Task: estimate the PBEsol result for LaRe4Ge2 in #58.
Answer: modulus of elasticity in shear 96 GPa and Young's modulus (Y) 250 GPa

Task: estimate the HSEsol result for Zn23Be8PdTe32 in C2.
Answer: formation enthalpy -0.53 eV per atom

Q: What does r2SCAN give for a (10-1)-oriented surface of Na4RuIr3Ge4 in #6?
A: The adsorption energy E_ads of H at the r2SCAN level is -0.96 eV, the r2SCAN E_ad(CO) is -2.55 eV and the difference in adsorption energy (H minus CO) at the r2SCAN level is 1.58 eV.

Q: What does PBEsol give for YHf2ZrN4 in #166?
A: The density ρ is 10.18 g/cc, the ΔE vs. competing phases is 18 meV atom⁻¹ and the total density of states (TDOS) at E_F is 0.28 per eV per atom.

Q: What does r²SCAN+rVV10 give for Bi6Zn2Te4Se2S5 in #156?
A: The net magnetic moment μ is 0.00 μ_B/atom.

Task: estimate the r2SCAN result for Li2As7Te12 in C2/m.
Answer: average volume per atom 27.7 Å3/atom

Task: estimate the HSE06 result for Zn5Re2N8 in #81.
Answer: calculated band gap E_g 2.15 eV

Task: estimate the r2SCAN result for Sr2CaO3 in P-3m1.
Answer: average volume per atom 16.0 Å3/atom